Simulation summary

WSi2 (I4/mmm), C11b structure, in tension along [110], other stresses relaxed by r²SCAN (remark: past the first instability in r2SCAN) => distance between the W-Si neighbours that the load stretches most (at 27.5% tensile strain) 3.162 Å